First-principles data

compound	system	theory	remark	result
amorphous InGaZnO4 of low density (5.24 g/cm³)	O vacancy (charge +1; the missing O was bonded to 2 Ga and 1 Zn; nearest metals Ga at 1.8 Å, Ga at 1.8 Å, Zn at 2.2 Å, Ga at 3.2 Å and In at 3.4 Å)	HSE06 on r²SCAN geometries	not checked against measurements; a learned potential made the glass; this form is never the stable one in HSE06	standard deviation of the whole ESR pattern from In, Ga and H hyperfine splittings 53.7 mT; standard deviation of the whole ESR pattern from In, Ga and H hyperfine splittings (without the nucleus that adds most) 20.4 mT; participation ratio of the spin (as a share of a cell of about 170 atoms) 0.045
amorphous GaZnO_x (Ga/Zn = 1/1)	interstitial H (charge 0; as H on metal; nearest metals Zn at 1.8 Å, Zn at 1.9 Å, Zn at 2.2 Å, Zn at 2.6 Å and Zn at 2.8 Å)	DFT-r2SCAN	not checked against measurements; a learned potential made the glass; the structure isn't a minimum in HSE06; this form is never the stable one in HSE06	standard deviation of the whole ESR pattern from In, Ga and H hyperfine splittings 12.9 mT; standard deviation of the whole ESR pattern from In, Ga and H hyperfine splittings (without the nucleus that adds most) 0.9 mT; participation ratio of the spin (as a share of a cell of about 160 atoms) 0.056
amorphous indium gallium zinc oxide with an atomic ratio of In:Ga:Zn = 1:3:2	O vacancy holding one H (charge 0; as H on metal; the missing O was bonded to 2 Ga and 1 Zn; nearest metals Ga at 1.9 Å, Zn at 1.9 Å, Ga at 2.5 Å, Ga at 3.2 Å and In at 3.4 Å)	HSE06 on r²SCAN geometries	not checked against measurements; a learned potential made the glass; this form is never the stable one in HSE06	standard deviation of the whole ESR pattern from In, Ga and H hyperfine splittings 227.7 mT; standard deviation of the whole ESR pattern from In, Ga and H hyperfine splittings (without the nucleus that adds most) 42.9 mT; participation ratio of the spin (as a share of a cell of about 170 atoms) 0.047
amorphous In-Ga oxide (In:Ga = 1:2)	O vacancy holding one H (charge 0; as H on metal; the missing O was bonded to 1 In and 3 Ga; nearest metals Ga at 2.1 Å, In at 2.1 Å, Ga at 2.3 Å, Ga at 2.4 Å and Ga at 3.3 Å)	LAK on r²SCAN geometries	not checked against measurements; a learned potential made the glass; this form is never the stable one in HSE06	standard deviation of the whole ESR pattern from In, Ga and H hyperfine splittings 740.8 mT; standard deviation of the whole ESR pattern from In, Ga and H hyperfine splittings (without the nucleus that adds most) 30.1 mT; participation ratio of the spin (as a share of a cell of about 180 atoms) 0.027
amorphous InZnO_x (In/Zn = 1/1)	O vacancy (charge +1; the missing O was bonded to 3 In and 1 Zn; nearest metals In at 2.1 Å, In at 2.5 Å, Zn at 2.6 Å, In at 2.9 Å and Zn at 3.4 Å)	HSE06 on r²SCAN geometries	not checked against measurements; a learned potential made the glass; it may ionize in a larger cell; this form is never the stable one in HSE06	standard deviation of the whole ESR pattern from In, Ga and H hyperfine splittings 443.7 mT; standard deviation of the whole ESR pattern from In, Ga and H hyperfine splittings (without the nucleus that adds most) 37.3 mT; participation ratio of the spin (as a share of a cell of about 160 atoms) 0.041
amorphous indium gallium zinc oxide with an atomic ratio of In:Ga:Zn = 1:1:2	O vacancy (charge +1; the missing O was bonded to 1 In, 1 Ga and 2 Zn; nearest metals Ga at 1.7 Å, Zn at 2.2 Å, In at 2.4 Å, Zn at 2.9 Å and Ga at 3.2 Å)	DFT-r2SCAN	not checked against measurements; a learned potential made the glass; this form is never the stable one in HSE06	standard deviation of the whole ESR pattern from In, Ga and H hyperfine splittings 63.4 mT; standard deviation of the whole ESR pattern from In, Ga and H hyperfine splittings (without the nucleus that adds most) 10.2 mT; participation ratio of the spin (as a share of a cell of about 160 atoms) 0.045